Calculated properties

formula	symmetry	system	functional	remark	result
a-In–Ga–Zn–O with cation ratio In:Ga:Zn = 2:1:3	-	O atom (bonded to 1 In and 3 Zn; 2.74 Å from the defect) at an O vacancy (charge +2; the missing O was bonded to 2 In and 2 Zn; nearest metals Zn at 2.5 Å, Zn at 2.5 Å, In at 2.5 Å, In at 3.0 Å and Zn at 3.1 Å)	HSE06 on r2SCAN geometries	such values missed their lab check; a learned potential made the glass	¹⁷O quadrupolar coupling constant C_Q -2.94 MHz
H⁻ + Fe(CO)⁺ ion-pair channel of gas-phase FeH(CO) under electron impact	-	-	CCSD(T)//ωB97X-D3(BJ)	not checked against measurements	thermochemical threshold at 0 K 9.20 eV
single gas-phase pair of neutral Zn and Se atoms	-	lowest-energy electronic solution found, head-on encounter, energy as E_CM	scalar-relativistic MP2	not checked against measurements	minimum approach distance at an energy of 1 eV 1.751 Å; minimum approach distance at an energy of 3 eV 1.652 Å; minimum approach distance at an energy of 10 eV 1.472 Å; minimum approach distance at an energy of 30 eV 1.256 Å; minimum approach distance at an energy of 100 eV 1.005 Å; minimum approach distance at an energy of 300 eV 0.799 Å
dissociative electron capture by gaseous IrOBr to give IrBr⁻ and atomic oxygen	-	-	ωB97M-V//ωB97X-D3(BJ)	not checked against measurements; a ground state's spin is unsure	thermochemical threshold at 0 K 2.98 eV
splitting of chemisorbed SiHBr3 into adsorbed SiBr3 and a hydrogen adatom on Si-terminated NbSi2(10-12)	-	-	RPBE//rev-vdW-DF2	not checked against measurements	energy change of the surface reaction, each species adsorbed on its own -0.81 eV
TaCl5/(2×1)-O/Mo(110) with half a monolayer of threefold-site O	-	coverage 0.89 per nm², reacted: split into TaCl4 (on Mo and O) and Cl (on Mo), 1 Ta-Cl bond opened	vdW-DF2	not checked against measurements; other products may be lower	reactive chemisorption energy, gas-phase reference (negative = exothermic) -1.87 eV
single gas-phase pair of neutral As and Cs atoms	-	lowest potential curve found, separated-atom asymptote set to zero	scalar-relativistic ωB97M-V	not checked against measurements	E_int at R = 1.3 Å 68.64 eV; E_int at R = 1.4 Å 46.98 eV; E_int at R = 1.5 Å 31.94 eV; E_int at R = 1.6 Å 21.56 eV; E_int at R = 1.8 Å 9.544 eV; E_int at R = 2 Å 3.979 eV
polar orthorhombic (Pca21) Hf0.5Zr0.5O2 with Si on 6.25% of the cation sites and uncompensated vacancies on 1.56% of the O sites	-	stress-free, one quasi-random Hf15Zr15Si2O63 cell, single domain, axis 1 the long one and 3 along the polarization as counted from fluorite	r2SCAN+rVV10	-	clamped-ion contribution to the piezoelectric constant e33 0.53 C/m²; piezoelectric tensor component e33, internal-displacement contribution -2.04 C/m²; clamped-ion elastic stiffness constant c33 456 GPa
W	No. 229	P_W at the (112) CTB	DFT-r2SCAN	not checked against measurements	E_seg at the site nearest the fault plane, negative for binding -0.157 eV; E_seg at the most stable site near the fault, negative for binding -0.693 eV
4H-SiC	-	pair made of interstitial carbon and nitrogen in an interstitial position, 4H polytype, charge 0, spin 1/2, about C1 symmetry, nucleus: N with 1 C at 1.43 Å and 2 Si at 1.65 to 1.72 Å, part of the defect, 2.22 Å from the atom with the most spin	DFT-HSE06	this charge is never the stable one	¹⁴N principal hyperfine coupling constant (smallest in magnitude) 0.04 MHz; intermediate-magnitude principal value of the ¹⁴N hyperfine tensor 0.52 MHz; A(¹⁴N) principal value (largest in magnitude) -0.59 MHz; core contribution to A_iso(¹⁴N) -0.27 MHz
V_O defect in the interface region of a-Al2O3 on a-InGaZnO4	-	with the Fermi level at the a-InGaZnO4 VBM and O2 molecules as reference state, 1.6 Å into a-InGaZnO4 from interface 2, bonds to 2 indium and 2 zinc	DFT-r2SCAN	one site in one model; includes a wider rearrangement of the stack; not converged with the cell's size; a lower structure may be missing; not checked against measurements	formation energy (q = +2) 0.08 eV
a-In–Ga–Zn–O with cation ratio In:Ga:Zn = 1:3:2	-	O atom (bonded to 1 In and 2 Ga; 2.96 Å from the defect) at interstitial H (charge -1; as H on metal; nearest metals In at 1.8 Å, Zn at 2.0 Å, In at 2.8 Å, Ga at 2.9 Å and Zn at 3.2 Å)	HSE06 on r2SCAN geometries	such values missed their lab check; a learned potential made the glass; usually not the lowest form at this charge	¹⁷O quadrupolar coupling constant C_Q 5.29 MHz
elementary step SiH3SiH2* → SiH3* + SiH2* on Si-terminated PtSi(011) (b < a < c setting)	-	-	RPBE//rev-vdW-DF2	-	E_a from the adsorbed reactant 0.89 eV
HF2⁻-mediated Si–Ge bond scission in the SiGe model cluster Si(GeH3)2F-GeH3 in water	-	3 additional explicit water molecules, 1 M etchant, associative mechanism	ωB97M-V/C-PCM//B3LYP-D4	this method missed its lab check; no saddle was found, so a constrained structure stands in for it	Gibbs energy of activation Δ‡G for TS1 measured from the isolated reactants (formation of the Si-F bond, 25 °C) 56.3 kJ/mol; ΔG‡(TS2) with respect to the separated reactants for Si–Ge bond scission at 25 °C 53.8 kJ/mol; relative Gibbs energy of transition state 3 (Si-F formation and 2 H transfers, separated reactants = 0, 25 °C) 57.1 kJ/mol
transformation of surface-bound MoO(NH)Cl2 into surface-bound MoO(HCl)NCl on the Mo/N-terminated (001) facet of β-phase Mo2N	-	-	rev-vdW-DF2	-	N-H separation at the saddle point for the dissociating bond 1.66 Å; Cl-H bond length in the transition state (forming bond) 1.38 Å; magnitude of the TS imaginary frequency with the slab atoms held fixed 84 1/cm; Q_ads^TS (Bader, net) -1.26 e; zero-point energy correction to the forward activation energy -0.12 eV
zinc-blende GaAs	F-43m	As on Ga's site, charge +1, spin 1/2, about Td symmetry, nucleus: Ga with 4 As at 2.45 to 2.46 Å, 6.18 Å from the atom with the most spin, mean of 12 alike	PBEsol on HSE06 geometries	-	net unpaired spin inside the atomic Voronoi polyhedron 0.000 electrons
SiO2-covered Si(001) (model #4)	-	model's 99 Si atoms bonded to four Si in the Si in a stack	PBEsol on HSE06 geometries	atoms' shifts narrowly missed their lab check; one small model of the interface; the frozen core made Si's shifts 12% too large in test molecules	mean initial-state Si 2p BE shift vs. the mean line inside the Si -0.04 eV; minimum initial-state ΔBE(Si 2p) vs. mean line in the Si interior -0.62 eV; highest Si 2p binding energy shift in the initial-state approximation, referenced to the average inside the silicon 0.30 eV
amorphous SiO2 (4.1 OH/nm²) after the reaction Mo(CO)6 → Mo(CO)5* + CO	-	H2 adsorbed, A = 1.45 nm² per cell	r2SCAN+rVV10	one patch of a glass that a learned potential made; the slab has a lower form	change in the cell's dipole moment on adsorption (positive if its positive end points outward) -0.13 e Å; zero-point vibrational energy correction to E_ads 0.03 eV; harmonic adsorption entropy at 250 °C and 1 bar -44 J/(mol K)
(B_Al, O_N) defect pair at the 180° domain wall parallel to (11-20) in hexagonal wurtzite AlN	-	inversion boundary with armchair geometry, one defect of charge +1 per 107 Å² of boundary, on sites (0.333, 0.667, 0) and (-0.333, 0.333, 0) of the nonpolar prototype cell	LDA on r2SCAN+rVV10 geometries	not checked against measurements; uncorrected for its images' field, which can attract the wall	domain-wall binding energy of the defect (positive = bound) 0.437 eV; magnitude of the energy change of the defect from one domain to the other 0.000 eV
Si	-	gallium-vacancy complex, charge -1, spin 1, about C3v symmetry, nucleus: Si with 4 Si at 2.36 to 2.37 Å, 3.97 Å from the atom with the most spin, mean of 6 alike	PBEsol on HSE06 geometries	-	net unpaired spin inside the atomic Voronoi polyhedron 0.030 electrons
bare Au(111)	-	ordered monolayer of the phosphonic acid C18H39O3P (R-PO(OH)2 → RPO3H* + ½ H2, R = octadecyl), 3.92 molecules per nm², 2 per cell	optB88-vdW on rev-vdW-DF2 geometries	this kind of calculation missed its lab check; such changes were mostly too negative; noisy by about 0.05 eV; without the herringbone reconstruction	work function shift relative to the uncoated surface -0.79 eV
a-In–Ga–Zn–O with cation ratio In:Ga:Zn = 3:1:2	-	O atom (bonded to 3 In and 1 Zn; 3.58 Å from the defect) at interstitial H (charge -1; as H on metal; nearest metals Zn at 1.7 Å, In at 1.9 Å, In at 2.8 Å, Zn at 3.0 Å and Zn at 3.2 Å)	LAK on r2SCAN geometries	such values missed their lab check; a learned potential made the glass; usually not the lowest form at this charge; includes a lasting rearrangement of the glass	¹⁷O quadrupolar coupling constant C_Q 1.22 MHz
gaseous Ti(NMe2)4(CO)	-	-	PBE0-D3(BJ)	-	min. d(Ti-N) (central atom–ligand) 1.886 Å; longest Ti–N coordination distance at the Ti center 1.918 Å; R(Ti-C), central atom-ligand 3.462 Å; IAO charge on the central Ti 1.32 e; QTAIM atomic charge q(Ti) at the central atom 2.12 e
monoclinic HfO2	-	ruthenium-on-hafnium substitution, charge +1, spin 3/2, about C1 symmetry, nucleus: O with 1 Ru at 1.93 Å and 2 Hf at 2.11 Å, 1.93 Å from the atom with the most spin	r2SCAN on HSE06 geometries	in a test radical the isotropic part was over 25% off the all-electron value	Fermi contact hyperfine coupling a_iso of ¹⁷O -5.72 MHz; anisotropic ¹⁷O hyperfine coupling constant b (A∥ = a + 2b) -4.63 MHz
Nb2N	No. 162	aluminum diffusion via vacancies, substitutional on the Nb site, paired with V_Nb	optB86b-vdW on r2SCAN geometries	the same calculation in r2SCAN missed its lab check	extrinsic diffusion activation energy (fixed vacancy concentration) 2.88 eV
gas-phase reaction GeCl2(NHMe2) → GeCl2 + HNMe2	-	-	ωB97M-V//PBE0-D3(BJ)	not checked against measurements	bond dissociation enthalpy (BDE) at 298 K 111.2 kJ/mol; Gibbs free energy of reaction at 298 K and 1 bar 62 kJ/mol; Gibbs free energy of reaction at 500 K and 1 bar 27 kJ/mol; Gibbs free energy of reaction at 700 K and 1 bar -7 kJ/mol
gaseous CHFCl	-	name: chlorofluoromethyl radical	ωB97M-V without VV10//ωB97X-D3(BJ)	not checked against measurements	average static electronic dipole polarizability 4.42 Å³
amorphous InGaZnO4 containing an O_i defect	-	charge -2, as an oxide ion, with O bonded to Ga at 1.89 Å, In at 2.17 Å, In at 2.31 Å, In at 2.39 Å	DFT-r2SCAN	a learned potential made the glass	highest harmonic vibrational frequency of the defect atoms (host fixed) 564 1/cm; Bader charge on that O atom -1.31 e
splitting of chemisorbed C2H4 into adsorbed CH2CH and a hydrogen adatom on Si-terminated Mo3Si(110)	-	-	r2SCAN+rVV10//rev-vdW-DF2	not checked against measurements	energy change of the surface reaction, each species adsorbed on its own 0.14 eV
barium-doped Hf0.5Zr0.5O2 in the polar Pca2_1 phase, Ba on 6.25% of cation sites with compensating V_O on 3.12% of O sites	-	zero external stress, one Hf15Zr15Ba2O62 SQS supercell, one domain, index 1 for the long axis and 3 for the polar axis, pointing along P relative to fluorite	DFT-r2SCAN	not checked against measurements	elastic stiffness coefficient c11 (Voigt notation) 329 GPa; elastic stiffness coefficient c22 (Voigt notation) 325 GPa; elastic stiffness coefficient c33 (Voigt notation) 340 GPa; elastic stiffness coefficient c23 (Voigt notation) 106 GPa; elastic stiffness coefficient c13 (Voigt notation) 95 GPa; elastic stiffness coefficient c12 (Voigt notation) 117 GPa
reaction HCl* → Cl* + H* on Si-terminated tetragonal MoSi2(112) precovered with 8.1 Cl per nm²	-	in-plane cell area 1.24 nm²	harmonic transition-state theory on r2SCAN+rVV10//rev-vdW-DF2	the same calculation in rev-vdW-DF2 missed its lab check on clean surfaces' barriers; the layer has a lower arrangement that the search missed; the surface itself rearranges; counts from the reactant's rearranged layer; the top may be too high, as its layer is in a higher form than the reactant's; may include a further rebuilding of the surface	log10(s_r) at 300 °C, with s_r the reactive sticking coefficient without blocking by the layer -6.7
gas-phase reaction Sc(MeCp)3 → Sc(cyclo[C(CH2)CHCHCHCH])(MeCp) + cyclo[C(CH3)CHCH2CHCH]	-	-	optB88-vdW//PBE0-D3(BJ)	the same calculation in ωB97M-V missed its lab check on main-group barriers; the saddle lies below the separated products; a bond opens before this saddle, over an unknown barrier	activation enthalpy ΔH‡ at 298 K, one step 144.0 kJ/mol